Computed values

* Si dangling bond (backed by three Si) with N in place of the Si near the interface of SiO2 on Si0.75Ge0.25(001) strained to Si, 0.8 Å deep in Si0.75Ge0.25, measured from interface 2: r2SCAN (remark: one site in one model; shallow levels aren't counted) lowest-energy charge state over the entire Si0.75Ge0.25 bandgap 0.00 e